DFT results

## Cu2NiWO5 (space group C2/m)
r2SCAN+U results
remark: the magnetic order is undecided
magnetic moment: 0.00 μB/atom

## ordered In₀.₅Ga₁.₅Se₃ (space group P1)
r2SCAN+rVV10 results
computed band gap: 1.29 eV

## Sn₂Cu₃O₅ (space group P2₁/c)
r2SCAN+rVV10 results
magnetic moment: 0.00 μB/atom

## Nb₆Sb₂H (space group P-4m2)
r2SCAN meta-GGA results
density: 8.88 g/cm³
cohesive energy: 5.46 eV/atom
states at Fermi level: 0.364 per eV per atom

## Al₃NTe₃ (space group P6₃/m)
r2SCAN+rVV10 results
formation energy: -0.74 eV/atom

## BaCN₂ (space group R-3c)
HSE06 hybrid DFT results
computed band gap: 3.27 eV

## Fe₄AgF₁₄ (space group P2₁/c)
HSE06 hybrid DFT results
mean altermagnetic splitting in HSE06: 0.115 eV

## Tl3PbNi4O14 (space group R-3m)
r2SCAN meta-GGA results
bulk modulus: 186 GPa

## NbV2O6 (space group P21/c)
r2SCAN+U results
remark: the magnetic order is undecided
largest atomic moment: 1.43 μB
magnetisation: 0.36 T
lead of parallel spins over the best other order: 0.0 meV per magnetic atom

## CaBiPO₄Cl₂ (space group P2₁)
r2SCAN+rVV10 results
magnetic moment: 0.00 μB/atom

## Mo₄AlN₈ (space group P-1), without spin polarization
r2SCAN meta-GGA results
formation energy: -0.48 eV/atom

## Fe₂Li₃O₅ (space group Cc)
r2SCAN+U results
density: 4.07 g/cm³
energy above competing phases: 16 meV/atom

## B₂TeS₂ (space group Cmcm)
r2SCAN+rVV10 results
volume: 25.1 Å³/atom

## α-Cu₂BaS₂
r2SCAN meta-GGA results
shear modulus: 35 GPa
Young's modulus: 91 GPa

## tetragonal CoBaS₂
r2SCAN meta-GGA results
formation energy: -1.41 eV/atom

## Al₂KSbO₆ (space group C2/m), without spin polarization
r2SCAN meta-GGA results
volume: 14.5 Å³/atom

## TaMg₂O₄ (space group Pmma)
r2SCAN meta-GGA results
computed least direct gap: 1.08 eV

## Sn₃In₂RuNb (space group Cmce)
r2SCAN meta-GGA results
formation energy: -0.11 eV/atom

## LaO₃ (space group Cmcm)
r2SCAN meta-GGA results
shear modulus: 38 GPa
Young's modulus: 101 GPa

## AuYF₆ (space group P4/mmm)
r2SCAN meta-GGA results
magnetic moment: 0.00 μB/atom

## SnSr₃OSe₄ (space group Immm)
r2SCAN meta-GGA results
computed least direct gap: 0.79 eV

## WCu₃O₆ (space group Pa-3)
r2SCAN+U results
lead of the lowest order, collinear or not, over parallel spins: 15 meV per magnetic atom

## WNi₂O₅ (space group Cc)
r2SCAN+U results
formation energy: -1.67 eV/atom

## AuCd₂CuS₄ (space group Cmmm)
r2SCAN meta-GGA results
density: 6.60 g/cm³
cohesive energy: 3.07 eV/atom
states at Fermi level: 0.046 per eV per atom